Calculated properties

compound; symmetry; case; functional; remark; result
alpha-quartz SiO2; P3221; Sn on Si's site next to interstitial Li, charge 0, spin 1/2, about C1 symmetry, nucleus: Li with 4 O at 1.83 to 2.00 Å and 1 Si at 2.59 Å, part of the defect, 2.9 Å from the atom with the most spin; HSE06; -; "a_iso(⁷Li) 1.07 MHz; axial component b of the ⁷Li hyperfine tensor (A∥ = A_iso + 2b) 0.90 MHz; ⁷Li quadrupolar coupling constant CQ -0.14 MHz; ∫(ρ↑ − ρ↓) dV over the atom's Voronoi cell 0.002 electrons"
monoclinic gallium sesquioxide; -; V_Ga-Mg_Ga complex, at Ga sites with 4 O neighbors (average 1.84 Å) and 4 O neighbors (average 1.84 Å), spin moment 2 μB in the +2 charge state and 1 μB in the +1 charge state; HSE06; "the same atoms are lower as another defect; the host also self-traps holes; such energies were too low in their lab check"; vertical absorption energy for exciting a valence band electron to the defect at charge +2 2.00 eV
Si vacancy with added H near the interface of SiO2 on 4H-SiC(11-20); -; 2.3 Å into the 4H-SiC from interface 1; HSE06; "one site in one model; the passivant doesn't stay bonded at the defect; the defect moves or rebonds away from this site; its rebonding leaves an atom further out short of a bond; its depth differs with its charge; this method missed its lab check"; isotropic C1̄3 hyperfine coupling of the atom with the most spin at charge state +2 107.2 MHz
rock salt AlN with As on 4.17% of the anion sites; -; Al₄₈N₄₆As₂ cell at its equilibrium lattice parameters; r²SCAN+rVV10; this method missed its lab check; ΔE vs. wurtzite (B4) 430.9 meV per formula unit
Sn-O bond breaking by H₃PO₄(aq) in SnO modeled as a Sn(OH)-OSnOH cluster; -; extra explicit waters: 3, etchant: 1 M, path: new group binds to the metal first; LC-ωPBE-D3(BJ)/SMD//B3LYP-D4; "this method missed its lab check; includes the metal's uptake of water; the metal may hold too few waters; forms with a further bridge, which can be much lower, were left out"; "Gibbs free energy of the reactant complex relative to the separated reactants at 25 °C -105.3 kJ/mol; Gibbs free energy change at 25 °C from the separated reactants to transition state 1 (Sn-O bond-forming step) -94.0 kJ/mol; G(intermediate) − G(separated reactants) at 25 °C (bond intact, new non-aqua ligand on the metal) -127.1 kJ/mol; G(product complex) − G(separated reactants) at 25 °C -104.0 kJ/mol"
monoclinic hafnium(IV) oxide; -; V_O-W_Hf complex, charge +1, spin 1/2, on the O site with 4 Hf at a mean 2.20 Å, about C1 symmetry, nucleus: Hf with 6 O at 2.03 to 2.25 Å, 3.38 Å from the atom with the most spin; r²SCAN on HSE06 geometries; "hardly checked against measurements for such a metal; the isotropic part lacks core polarization"; "A_iso(¹⁷⁷Hf) -8.62 MHz; ¹⁷⁷Hf anisotropic hyperfine parameter b (A∥ = a + 2b) -1.04 MHz"
the reaction MoH2Cp2* + O* → MoH2(cyclo[CCHCHCHCH])(Cp)* + OH* on Mo(321) precovered with 10.8 O per nm²; -; 1.67 nm² cell; r²SCAN+rVV10//rev-vdW-DF2; "the same calculation in rev-vdW-DF2 missed its lab check on clean surfaces' barriers; an adsorbate's ring lies on the surface, and has nearly left its metal; an adsorbed state may be short-lived; it may split as it lands; the barrier may be far too high, as the path may not begin at the reactant's lowest pose"; reaction barrier referenced to the separately adsorbed reactants 2.26 eV
substitutional C on an O site near the amorphous SiO₂/amorphous InGaZnO₄ interface; -; distance from interface 2 into the amorphous InGaZnO₄: 2.5 Å; r²SCAN; "one site in one model; one charge is only metastable; the glass itself may hold the carrier; includes a wider rearrangement of the stack; its depth differs with its charge; the same calculation in HSE06 missed its lab check"; (0/-1) charge transition level above the VBM of amorphous InGaZnO₄ 1.72 eV